Simulation summary

formula  case  method  Co–Cl interatomic distance (central atom to ligand) [Å]  Co–O distance [Å]  Cl-Co-Cl bond angle [°]  bond angle ∠(Cl–Co–O) [°]
gaseous CoCl2(thf)⁺  quintet, cation of: dichloro(tetrahydrofuran)cobalt  ωB97X-D3(BJ)  2.046  1.886  126  117